compound; space group; method; remark; enthalpy of mixing ΔH_mix from the Pm end members GeSi2N4 and PbSi2N4 [meV per atom]
PbGeSi4N8; Pm; DFT-PBEsol; doubtful: the cell and its end members may not have kept one structure; 36.46